When HfSSe (P3m1) (-1.6% biaxial strain in the (0001) plane) is calculated with r²SCAN+D3(BJ), the cell volume per atom is 23.2 Å3/atom.
We ran LDA on SnGeSi (P3m1) and found that its lowest Γ-point phonon frequency excluding acoustic modes (imaginary reported as negative) is 35.41 cm-1.
When Sr4Au2AsP (P2/m) is calculated with PBEsol, the computed lowest direct bandgap is 0.192 eV.
We ran PBEsol on the La-Ag-In-Ga compound LaAgInGa$_2$ (Imm2, no. 44) and found that its cell volume per atom is 21.6 Å3/atom.
When the zirconium scandium gallium carbide Zr$_6$ScGa$_2$C$_3$ (C2/m, no. 12) is calculated with r²SCAN, the average DOS within approximately ±0.4 eV of the Fermi level is 0.735 states/eV per atom.
When Cd$_2$Se$_2$SnTe$_2$ (P2, no. 3) (under 6 GPa) is calculated with HSE06, the computed E$_g$ is 0.90 eV.
We ran PBEsol+D3 on the silver bismuth fluoride AgBiF$_4$ (I4$_1$/amd, no. 141) and found that its elastic constant C$_{13}$ is 70.35 GPa, its elastic constant C$_{33}$ is 143.2 GPa, its elastic constant C$_{44}$ is 21.92 GPa, its Hill-averaged Poisson ratio is 0.378, its v$_L$ (polycrystal) is 4.115 km s⁻¹ and its transverse sound velocity v$_t$ of the polycrystalline aggregate is 1.822 km s⁻¹.
When the W-Ru-Ir-Cu compound WRuIrCu (Pmmm, no. 47) is calculated with HSE06, the computed E$_g$ is 0.00 eV.
We ran PBEsol on BaBr$_5$SbSr$_3$ (Imm2, no. 44) and found that its transverse sound velocity v$_t$ of the polycrystalline aggregate is 1.725 km s⁻¹ and its elastic-constant Debye temperature T$_D$ is 173.0 K.
We ran r²SCAN+SOC on AsBi$_4$Ga$_3$In$_2$ (R3m, no. 160) and found that its cell volume per atom is 33.0 Å3/atom.
When InAl2B2N5 (Imm2) is calculated with r²SCAN, the lowest Γ-point phonon frequency excluding acoustic modes (imaginary reported as negative) is 134.2 cm-1.
We ran PBEsol+SOC on Ba2IrZnN (P4/mmm) and found that its average DOS within approximately ±0.2 eV of the Fermi level is 0.459 states/eV per atom.